Task: estimate the r2SCAN+rVV10 result for orthorhombic N4Sc2SeSi2 (space group Pbca).
Answer: crystallographic density Dx 3.87 g cm⁻³, decomposition energy (negative if stable) 92 meV/atom and cohesive energy per atom 6.08 eV/atom